First-principles data

r2SCAN+rVV10 predicts that lone Na adatom on a suspended 1H-MoS2 sheet, one layer thick, strained 4% in biaxial tension, with two nearest S vacancies on opposite surfaces (at the energy maximum along the penetration reaction coordinate) (remark: the spin state depends on the k-mesh; the highest hop lies on one face, not in the crossing) has a site-projected moment of Na (Hirshfeld scheme) of 0.04 Bohr magnetons and a N↑ − N↓ of 1 Bohr magnetons.